r²SCAN predicts that zircon-type TmVO<sub>4</sub> has a formation energy of -3.33 eV/atom.
derived from a search for surface states (r²SCAN) gives InOF [Fddd] (remark: may differ on a face or cut of like energy) a share of the crystal's semilocal gap that the face keeps of 95 %.
phonons at Γ and the response to a field (r²SCAN+rVV10) predicts that alpha-GeSe (temperature: 300, carriers: holes, doping: 19) has a static permittivity, as AMSET was given it of 19.1 and a polar phonon's effective energy of 26 meV.
r²SCAN predicts that chalcopyrite-type ZnSnSb<sub>2</sub>(101) surface has a surface energy of 0.59 J/m2.
r²SCANh predicts that Lu<sub>6</sub>In<sub>5</sub>TiO<sub>18</sub> [#8] has a calculated band gap of 0.00 eV.
PBEsol predicts that Ni<sub>5</sub>B<sub>2</sub>(42-1) surface [#15] (no spin) has a work function of 4.96 eV.
r²SCAN predicts that CaPdCd<sub>2</sub> [#62] has a formation energy of -0.53 eV/atom.
HSE06 predicts that LiMoSbO6 [Pna21] has a calculated band gap of 3.84 eV.